Calculations on tetragonal La2TiN2Te2 (I4/mmm, tetragonal) (on the lattice of La2TiN2Se2) with r²SCAN yield a density of states within about 0.2 eV of the Fermi level of 0.041 states/eV per atom.
With N12, we obtain for cubic AgCu7 (Fm-3m, cubic) a bulk modulus of 130 GPa.
With PBEsol, we obtain for tetragonal MgPd5Al4 (P4/mmm, tetragonal) a density of states within about 0.2 eV of the Fermi level of 0.340 states/eV per atom.
With r²SCAN, we obtain for monoclinic TaMoCr2C2 (Pm, monoclinic) an elastic Debye temperature of 563.2 K.
With LDA, we obtain for rhombohedral Sc2MoS (R-3m, rhombohedral) a net moment of 0.0 μB/atom.
With SCAN, we obtain for tetragonal Y2Pb (P4/nmm, tetragonal) (remark: doubtful: it includes the strain energy of another functional's geometry) an energy of formation of -0.7 eV/atom.
With PET-OMAD-S (machine-learned potential), we obtain for ScAlN2 (C2/m) an energy of formation of -1.6 eV/atom.
Calculations on C6H10Br2HgN2S4 (P-1) (at 6 GPa) with HSE06+D3 yield a computed smallest direct gap of 3.804 eV.
Calculations on rhombohedral P (R-3m, rhombohedral) (started as C2/m) with PBEsol+D3(BJ) yield a computed band gap of 0.0 eV. Experiment gives P (black phosphorus) a band gap of 0.3 eV (layered).
Calculations on rhombohedral UO2H2 (R-3m, rhombohedral) with rVV10 yield an elastic constant C33 of 25.68 GPa, an elastic constant C44 of 9.03 GPa, a Poisson's ratio (Hill average) of 0.249, a longitudinal speed of sound in a polycrystal of 3.006 km/s, a transverse speed of sound in a polycrystal of 1.737 km/s and an elastic Debye temperature of 233.5 K.
With HLE17, we obtain for triclinic Mg3ZnPb2S4Se2 (P1, triclinic) (+1.5% biaxial strain in the (001) plane) a computed band gap of 2.7 eV.
Calculations on orthorhombic Y3Ir (Cmcm, orthorhombic) (at 6 GPa) with LDA yield a density of states within about 0.2 eV of the Fermi level of 1.091 states/eV per atom.